Calculated properties

Sc₃NiAl₅ (P6̄2m), (101̄0) surface plane, 17.3 Å film by LDA (remark: doubtful: it includes the strain energy of another functional's geometry) → surface energy 1.7 J/m²
SrIrO₄ (C2/c), (0 0 1) surface plane, 5.1 Å film by MGGAC → work function 5.3 eV
CuPtF₆ (R3̄), (101̄0) surface plane, 5.8 Å film by LDA → electron affinity 8.7 eV
Pb₅SSe₃Te (Cm), (0 1 0) surface plane, 8.7 Å film by LDA → electron affinity 3.8 eV
CuZnF₅ (C2/c), O(F) defect (site 1 of 3), 1 in 20 by vdW-DF2 (remark: not the ground state; doubtful: it includes the strain energy of another functional's geometry) → substitution energy 2.5 eV
MoPAs (Cmc21), (010) surface, 22.9 Å film by LDA (remark: doubtful: it includes the strain energy of another functional's geometry) → surface energy 1.4 J/m²
Sr₂GeTe₄ (Ama2), V(Ge)[0] defect, 28-atom cell by r²SCAN → calculated widest gap near the Fermi level 0.521 eV, calculated gap between filled and empty levels 0.521 eV
TlSbSe₂ (P1) by r²SCAN → calculated widest gap near the Fermi level 0.678 eV, calculated gap between filled and empty levels 0.678 eV; vs observed: TlSbSe2 (monoclinic, P21): band gap = 0.82 eV (single crystal)
BeHgS2 (R3m) by r²SCAN → hole mass (harmonic mean over directions) 0.409 m_e
Ag₆Al (R3̄), (0001) surface plane, 11.6 Å film by LDA → calculated band gap 0.0 eV
Mg₄IrPtSi₂ (P6̄m2), (112̄0) surface plane, 8.4 Å film by PBEsol → density of states within about 0.2 eV of the Fermi level 0.306 states/eV per atom
Al₅PAsSb₃ (R3m), Zn(Al) defect (next to 3 P and 1 Sb), 1 in 20 by r²SCAN → lattice constant a 4.177 Å, lattice constant c 51.87 Å, mean distance from the doped site to its 4 nearest neighbours 2.543 Å, change in volume per atom -0.381 %